{"formula": "zinc-blende BAs", "case": "defect pair of As on the B site and As-site C", "xc": "r2SCAN", "remark": "As_B–C_As(+1) can rearrange into a lower defect; As_B–C_As(0) can rearrange into a lower defect; As_B–C_As can rearrange into a lower defect", "charge-state transition level (0/+) referenced to the VBM [eV]": 0.77}
{"formula": "ZnGaON", "sg": "Pca2_1", "case": "Ga-site Mg", "xc": "r2SCAN with HSE06 band edges", "remark": "further charges may be stable", "charge-state transition level (-/0) referenced to the VBM [eV]": 0.81, "charge-state transition level (-/0) under the CBM [eV]": 1.87}
{"formula": "AgCuS", "sg": "Pnma", "case": "N on S's site", "xc": "r2SCAN with HSE06 band edges", "charge-state transition level (-/0) referenced to the VBM [eV]": 0.03, "charge-state transition level (-/0) under the CBM [eV]": 1.19}
{"formula": "ordered ZnSiAs0.5P1.5", "sg": "C2", "case": "Si monovacancy", "xc": "HSE06", "charge-state transition level (3-/2-) referenced to the VBM [eV]": 1.73, "charge-state transition level (3-/2-) under the CBM [eV]": 0.17, "charge-state transition level (4-/3-) referenced to the VBM [eV]": 1.88, "charge-state transition level (4-/3-) under the CBM [eV]": 0.02}
{"formula": "fergusonite HoTaO4", "sg": "C2/c", "case": "O-site F, Wyckoff site 8f, x = 0.16, y = 0.29, z = 0.66", "xc": "r2SCAN with HSE06 band edges", "remark": "4f levels left out", "charge-state transition level (0/+) referenced to the VBM [eV]": 4.39, "charge-state transition level (0/+) under the CBM [eV]": 1.33}
{"formula": "pyrite-type MgO2", "case": "O-site N", "xc": "r2SCAN with HSE06 band edges", "charge-state transition level (0/+) referenced to the VBM [eV]": 1.52, "charge-state transition level (0/+) under the CBM [eV]": 4.84, "charge-state transition level (-/0) referenced to the VBM [eV]": 2.88, "charge-state transition level (-/0) under the CBM [eV]": 3.48}
{"formula": "MgSn2O3", "sg": "Pnma", "case": "Sn-site In, Wyckoff site 4c, atomic coordinates 0.27, 0.25, 0.5", "xc": "r2SCAN with HSE06 band edges", "remark": "further charges may be stable", "charge-state transition level (-/0) referenced to the VBM [eV]": 0.43, "charge-state transition level (-/0) under the CBM [eV]": 1.19}
{"formula": "petedunnite (CaZnSi2O6)", "sg": "C2/c", "case": "Li on Zn's site", "xc": "r2SCAN with HSE06 band edges", "remark": "further charges may be stable", "charge-state transition level (-/0) referenced to the VBM [eV]": 1.32, "charge-state transition level (-/0) under the CBM [eV]": 4.85}
{"formula": "Sr2GaNbO6", "sg": "I4/m", "case": "O vacancy, site 4e at 0 0 0.25", "xc": "HSE06", "remark": "further charges may be stable", "charge-state transition level (0/2+) referenced to the VBM [eV]": 3.54, "charge-state transition level (0/2+) under the CBM [eV]": 1.42, "charge-state transition level (-/0) referenced to the VBM [eV]": 4.03, "charge-state transition level (-/0) under the CBM [eV]": 0.93, "charge-state transition level (2-/-) referenced to the VBM [eV]": 4.48, "charge-state transition level (2-/-) under the CBM [eV]": 0.47}
{"formula": "Mg8B5N10I", "sg": "Imma", "case": "B-site Si, Wyckoff position 8h (0, 0.04, 0.65)", "xc": "HSE06", "charge-state transition level (0/+) referenced to the VBM [eV]": 2.32, "charge-state transition level (0/+) under the CBM [eV]": 1.61, "charge-state transition level (-/0) referenced to the VBM [eV]": 3.02, "charge-state transition level (-/0) under the CBM [eV]": 0.91}
{"formula": "Li5ReO6", "sg": "C2/m", "case": "O-site N, on the 4i (0.27, 0, 0.73) site", "xc": "r2SCAN with HSE06 band edges", "charge-state transition level (2+/3+) referenced to the VBM [eV]": 1.78, "charge-state transition level (2+/3+) under the CBM [eV]": 1.82}
{"formula": "4H-SiC", "sg": "P6_3mc", "case": "defect pair of C-site F and interstitial F", "xc": "HSE06", "remark": "at or just beyond a band edge in HSE06", "charge-state transition level (-/0) referenced to the VBM [eV]": 3.20, "charge-state transition level (-/0) under the CBM [eV]": -0.06}